Simulation summary

DD-PBE0 on HSE06 geometries gives the P–Cl complex (P_{Si}–Cl_{C}) in 4H-SiC (4H polytype, charge -1, spin 1/2, on the hexagonal site of C and the quasi-cubic site of Si, about C1 symmetry, nucleus: Si with 4 C at 1.88 to 1.89 Å, 2.68 Å from the atom with the most spin) (remark: the isotropic part lacks core polarization) a Fermi-contact hyperfine coupling a for silicon-29 of -25.6 MHz and an axial spin-dipolar term b of the ²⁹Si A-tensor (A∥ = a_iso + 2b) of -1.52 MHz.